Crystal; Space group; Case; Method; Remark; Result
CuCrTa2; Fm-3m; -; hybrid DFT (HSE06); -; atomic volume 14.9 A^3/atom
TaLaN2O; Ima2; -; WC; -; hole conductivity effective mass (directional harmonic mean) 1.500 m0
Ni2Mo3; C2/m; -; HISS; -; atomic volume 13.2 A^3/atom
Ga3AlLa4; Cm; -1% biaxial strain parallel to (001); DFT (PBEsol); -; "DOS within ~0.2 eV of EF 0.964 states/eV per atom; strain-induced change in total energy 1.370 meV atom⁻¹; direction-averaged in-plane stress σip (positive for tension) -0.904 GPa"
SnAlTa; Imma; -; WC; -; E_f 0.11 eV per atom
Si3Se4; Pbam; -; DFT (r2SCAN); doubtful: it relaxed to a cell whose proportions differ from the given one's by over 8%; atomic volume 23.0 A^3/atom
LuSb2O4Cl; P4/mmm; +1.6% biaxial strain in the (100) plane; MS0; -; atomic volume 15.6 A^3/atom
Na2CsBN2; I4/mmm; -; hybrid DFT (HSE06); -; theoretical bandgap energy 3.55 eV
InPd5Sb; P4/mmm; -; PET-OMat-S (machine-learned potential); -; "C44 64.13 GPa; νH 0.345; polycrystalline longitudinal sound velocity 4.337 km s⁻¹; aggregate shear-wave velocity VS 2.108 km s⁻¹; Debye temperature from elastic constants 270.3 K"
TlRbCs2Cl4; I4/mmm; -; DFT (PBEsol); -; Debye temperature from elastic constants 135.8 K
CsLi2Sb; R-3m; -; DFT (PBEsol); -; bulk elastic modulus 17 GPa
NbWTe4; P2/m; -; rVV10; -; lowest ω_opt(Γ) (< 0 if imaginary) -57.80 cm⁻¹
InCu2AgSe4; I-42m; -; PET-MAD-S 1.6 (machine-learned potential); without LO-TO splitting; ω_max(Γ) 210 cm⁻¹
In2Zn5S8; I-4m2; -; DFT (PBEsol); -; "hole conductivity effective mass (directional harmonic mean) 0.463 m0; Voigt–Reuss–Hill shear modulus 27.51 GPa; E_Hill 71.30 GPa; C11 102.8 GPa; C12 24.35 GPa"
MgGa4O7; C2/c; -; DD-r²SCANH; -; theoretical lowest direct bandgap 6.193 eV
Pt2TiZrSi2; P-4m2; -0.8% biaxial strain parallel to (100); DFT (PBEsol); without LO-TO splitting; ω_max(Γ) 360 cm⁻¹
CsLiMnTe2; I-4m2; -; WC; not the ground state; magnetic moment 1.00 Bohr magnetons per atom
ZnY3; P4/mmm; -; PET-OMat-S (machine-learned potential); -; bulk elastic modulus 43 GPa
YAg4Al; F-43m; -; optB88-vdW; -; E_f -0.17 eV per atom
In2Ga3As4Sb; Imm2; -; DFT (PBEsol); -; bulk elastic modulus 59 GPa
ScAuS2; R-3m; -; hybrid DFT (HSE06); -; theoretical lowest direct bandgap 3.120 eV
Cu5Nb; F-43m; -; hybrid DFT (HSE06); -; DOS within ~0.2 eV of EF 0.339 states/eV per atom
wurtzite silicon carbide; -; -0.75% biaxial strain parallel to (11-20); GFN1-xTB (tight binding); -; "strain-induced change in total energy 1.860 meV atom⁻¹; direction-averaged in-plane stress σip (positive for tension) -3.527 GPa"
Hg3STe2; Imm2; -; DFT (PBEsol); -; lowest ω_opt(Γ) (< 0 if imaginary) 20.04 cm⁻¹